First-principles data

Within r2SCAN-D4//PBE0-D3(BJ), the gas-phase reaction In(NMe2)2(OiPr) → In(NMe2)2 + OiPr (remark: not checked against measurements) is found to have an enthalpy of bond dissociation at 298 K of 262.8 kJ mol⁻¹.
Within r²SCAN, the asymmetric 48.6° grain boundary (2 -5 0)/(-14 -1 8) (Σ87) in fcc Ir is found to have a largest interstitial void radius (void center to nearest nucleus) of 2.24 Å.
Within PBEsol ΔSCF on r2SCAN+rVV10 geometries, a surface Ti atom (bonded to 5 N, and to Cl of the adsorbate; 0.1 Å above the adsorbate-free surface's top heavy atom) beside reacted HCl (split into Cl (on Ti) and H (on Ti)) on clean TiN(100) surface (coverage 0.86 per nm²) (remark: its lab check passed, but had no case like this; other products may be lower) is found to have a ΔEB(Ti 2p3/2) relative to the substrate line of 0.48 eV.
Within scalar-relativistic r2SCAN, a neutral Ga atom interacting with a second neutral Ga atom in vacuum (lowest electronic state found) is found to have a gap from the lowest to the next electron configuration found with the atoms 1.1 Å apart of 0.39 eV, a gap from the lowest to the next electron configuration found with the atoms 1.2 Å apart of 0.77 eV, a gap from the lowest to the next electron configuration found with the atoms 2 Å apart of 0.97 eV and a gap from the lowest to the next electron configuration found with the atoms 2.2 Å apart of 0.51 eV.
V_O defect in amorphous In-Zn oxide, In/Zn = 2/1 (mean over 6 sites with 3 In + 1 Zn around the O site) was studied in HSE (remark: a learned potential made the glass; not checked against measurements; the RPA puts such levels lower in energy; leaves out sites that trap nothing; some of its traps are shallow in r2SCAN, and may ionise in a larger cell), where its trap depth of ε(+2/0) below the CBM, no hop between the two charge states equals -0.60 eV.
An O atom (bonded to C and Si, and to Si of the surface) of intact adsorbed SiMe3(OEt) on dehydrated amorphous SiO2 with strained, exposed Si sites and 1.4 free OH/nm² (coverage 0.69 per nm²) was studied in HSE06 ΔSCF on r2SCAN+rVV10 geometries (remark: not checked against measurements; one small patch, and a learned potential made the glass; the surface is metastable, as it has a lower form), where its core-level O 1s binding-energy shift (relative to O bonded to C and Si in gaseous SiMe3(OEt)) equals 2.29 eV.
Within r2SCAN on r2SCAN+rVV10 geometries, an F atom (in F3Si; bonded to Si, and to Zr of the surface) of reacted SiF4 (split into F3Si (on O and Zr) and F (on Zr)) on clean monoclinic ZrO2(-111) slab (coverage 0.75 per nm²) (remark: other products may be lower) is found to have a Q_Bader of F (ground state) of -0.84 e, a Bader charge on core-ionised F, counting the hole's positive charge of -0.04 e and a Bader electron gain ΔN of the adsorbate in response to core ionization (overestimates the transferred charge) of 0.17.
gaseous SnH(OH)2 (name: hydridodihydroxotin) was studied in ωB97X-D3(BJ), where its zero point energy (ZPE) equals 0.871 eV, its lowest normal-mode frequency (harmonic) equals 150 cm^-1 and its highest vibrational frequency in the harmonic approximation equals 3902 cm^-1.
AlH2F(a) → AlH2(a) + F(a) on the Al-terminated (100) face of RuAl was studied in r2SCAN+rVV10//rev-vdW-DF2 (remark: this method puts whole depositions too far uphill), where its reaction energy for separately adsorbed reactants and products equals 0.58 eV.
Within r2SCAN+rVV10, rutile TiO2 with 2 Al_Ti and 1 V_O per 8-f.u. cell (lowest arrangement found, (110) film clamped to the lattice of IrO2, space group Cm) (remark: not checked against measurements) is found to have an effective coordination number (ECN) of titanium of 4.8, a greatest distance of any Ti atom from its ideal site of 0.43 Å and a greatest distance of any O atom from its ideal site of 0.29 Å.
Randomly distributed Au_Al substitutional defects in AuAl intermetallic (space group P21/m) (6.0 per 100 lattice sites, or 12% of the Al sites) was studied in LDA on PBEsol geometries (remark: the perfect host distorts too; a cell changed shape, which a film might not allow), where its DOS at EF equals 0.22 states/(eV atom).
the reaction HiPr-amd* → iPr-amd* + H* on Co/Si-terminated CoSi(100) (HiPr-amd: N,N'-diisopropylacetamidine, iPr-amd: N,N'-diisopropylacetamidinate) was studied in harmonic transition-state theory on r2SCAN+rVV10//rev-vdW-DF2 (remark: the same calculation in rev-vdW-DF2 missed its lab check on barriers; the slab's lower magnetic state isn't used), where its log10 of the forward rate constant in s⁻¹ at 200 °C equals 6.9, its log10 of the forward rate constant in s⁻¹ at 300 °C equals 8.1, its log10 of the forward rate constant in s⁻¹ at 400 °C equals 9.0, its base-10 logarithm of the per-site reverse rate constant in s⁻¹ at 300 °C and unit coverages equals 4.6 and its base-10 logarithm of the reactive sticking coefficient at 300 °C equals 0.0.
Within PBE0-D3(BJ)/SMD//B3LYP-D4, the reaction H2O + SiH2Cl(SiH3) → HCl + SiH2(OH)(SiH3) in aqueous solution (undissociated molecules at 1 mol/L in pure water, no explicit solvent) (remark: checked against only a few measurements) is found to have a reaction free energy at 25 °C of 16.6 kJ mol⁻¹.
the product complex of the gas-phase ligand exchange Pt(acac)2 + BH3 → PtH(acac) + BH2OC(CH3)(CHC(CH3)(O)) (singlet; acac: acetylacetonate) was studied in ωB97X-D3(BJ), where its Pt-O bond length (bond that breaks during the reaction) equals 2.93 Å, its Pt–O Mayer BO (bond cleaved in the reaction) equals 0.00, its B-H bond length (bond that breaks during the reaction) equals 3.00 Å, its B–H Mayer BO (bond cleaved in the reaction) equals 0.00, its Pt-H bond distance (bond that forms during the reaction) equals 1.54 Å and its platinum-hydrogen bond order from Mayer analysis for the bond that the reaction forms equals 1.00.
polar orthorhombic (Pca21) ZrO2 with Ba on 3.12% of the cation sites and compensating vacancies on 1.56% of the O sites ((111) film at -3% biaxial strain, one quasi-random Zr31BaO63 cell) was studied in r2SCAN+rVV10, where its average dynamical charge of Ba, Born (transverse) equals 2.89 e, its average dynamical charge of Zr, Born (transverse) equals 5.35 e and its average dynamical charge of O, Born (transverse) equals -2.68 e.
Within rev-vdW-DF2, Ni(PF3)2* → Ni(PF3)* + PF3* on Al/Ni-terminated NiAl(110) (remark: this method missed its lab check) is found to have an Ea from the adsorbed reactant of 0.54 eV.
Within r²SCAN, an O atom (bonded to 1 In, 2 Ga and 1 Zn; 2.99 Å from the defect) at an O vacancy holding one H (charge +1; as H on metal; the missing O was bonded to 1 Ga and 2 Zn; nearest metals Ga at 1.8 Å, Zn at 1.9 Å, Zn at 2.3 Å, Zn at 2.6 Å and Ga at 3.3 Å) in amorphous multicomponent oxide with In, Ga and Zn cations in a mole ratio of 1:3:6 (remark: such values missed their lab check; a learned potential made the glass) is found to have an oxygen-17 quadrupolar coupling C_Q of 3.76 MHz and a η (EFG) of 0.73.
TiCl4 adsorbed at the bare (001) face of monoclinic HfO2 (coverage 0.95 per nm², intact) was studied in RPA+rSE@PBEsol//r2SCAN+rVV10 (remark: not checked against measurements; the surface is metastable, as it has a lower form; at best metastable, as a reacted form is lower in r2SCAN+rVV10), where its E_ads (negative for stable adsorption) equals -2.97 eV.
Within harmonic transition-state theory on RPBE//rev-vdW-DF2, the reaction Ni(tmeda)Cl2* + SiCl3* → Ni(tmeda)Cl* + SiCl4* on Ni-terminated δ-Ni2Si(100) (axes b < a < c) (tmeda: tetramethylethylenediamine) (remark: only an estimate, as no saddle converged; further bonds break past the saddle) is found to have a log10 of the forward rate constant in site⁻¹ s⁻¹ at 200 °C and unit coverages of 1.9, a log10 of the forward rate constant in site⁻¹ s⁻¹ at 300 °C and unit coverages of 3.9, a log10 of the forward rate constant in site⁻¹ s⁻¹ at 400 °C and unit coverages of 5.2 and a base-10 logarithm of the per-site reverse rate constant in s⁻¹ at 300 °C and unit coverages of 4.3.
Within DLPNO-CCSD(T)/CBS//B3LYP-D4 plus ωB97M-V/SMD solvation, the wet-etch step in which aqueous OH⁻ cleaves SiH2F-H at the Si-H bond (3 further explicit waters, etchant at 1 mol/L, associative path) (remark: this method missed its lab check) is found to have a relative Gibbs energy of the pre-reactive complex (25 °C, separated reactants as zero) of 33.7 kJ mol⁻¹, a ΔG(separated reactants → intermediate adduct) at 25 °C of -17.7 kJ mol⁻¹, a Gibbs free energy of TS2 (Si–H cleavage and 2 H transfers) relative to the separated reactants at 25 °C of 44.0 kJ mol⁻¹ and a Gibbs energy ΔG of the post-reactive complex relative to the reactants at infinite separation (25 °C) of -103.6 kJ mol⁻¹.
The etch step (*Si)GeH3 + HCl(g) → *SiH + GeH3Cl(g) (HCl breaking the last Ge-Si back bond) on (111) surface of silicon with one H atop every top-layer Si atom (1.15 nm² cell) was studied in r2SCAN+rVV10, where its new silicon–hydrogen bond length in the product equals 1.50 Å.
A Mo atom (in Cl2MoO2; bonded to 2 Cl and 2 O, and to 3 Al of the surface) of reacted MoO2Cl2 (split into ClMo (on Al), 2 × O (on Al) and Cl (on Al)) on clean Al(111) surface (coverage 0.91 per nm²) was studied in PBEsol ΔSCF on r2SCAN+rVV10 geometries (remark: its lab check passed, but had no case like this; its calibration, in a metal, may not carry over; other products may be lower; less sure for a transition metal in a compound), where its Mo 3d5/2 core-level binding energy relative to EF (calibrated against one experimental peak) equals 227.55 eV.
Within r2SCAN+rVV10, Ge in place of Ga at the 180° domain wall on (10-10) in wurtzite GaN (the zigzag inversion boundary IDB*, charge +1, one defect per 99 Å² of wall) (remark: not checked against measurements; uncorrected for its images' field, which can attract the wall) is found to have a binding energy between defect and domain wall, Eb > 0 for attraction of 0.106 eV and an absolute value of the defect energy difference between the two domains of 0.000 eV.
Within RPBE, aluminum at the coincidence-lattice interface of ruthenium (0001) with the titanium-terminated (111) face of TiN (one solute atom per 1.01 nm², matched at 16:13 surface cells, rotated by 13.9°, TiN strained by 0.3% and 0.3%) (remark: not checked against measurements; an idealized interface, with no sites tried inside the TiN) is found to have a segregation energy at the preferred site with respect to the substitutional position in bulk Ru (negative = exothermic) of -0.25 eV.